Computed values

Crystal  System  Method  Remark  Result
amorphous Ga-Zn-O with Ga:Zn = 1:1  O atom (neighbours Ga at 1.91 Å (which has 5 O), Zn at 1.96 Å (4 O), Zn at 1.97 Å (4 O), Zn at 2.29 Å (4 O)), quenched, defect-free, sample ID 3, 1 eV broadening applied, energy calibrant: measured ZnO peak  LAK with a full core hole on r2SCAN geometries  not checked against measurements; a learned potential made the glass  peak cross-section of the O K-edge absorption (the only peak) 1.29 Mb
amorphous InGaZnO4 of low density (5.53 g/cm³)  O atom (neighbours In at 2.11 Å (which has 6 O), In at 2.16 Å (6 O), In at 2.17 Å (6 O), In at 2.21 Å (6 O)), defect-free, quenched sample 6, 1 eV broadening, energy scale calibrated to ZnO's measured peak  LAK with a full core hole on r2SCAN geometries  not checked against measurements; a learned potential made the glass  peak cross-section of the O K-edge absorption (1st of 2 peaks) 1.02 Mb; peak cross-section of the O K-edge absorption (2nd of 2 peaks) 0.82 Mb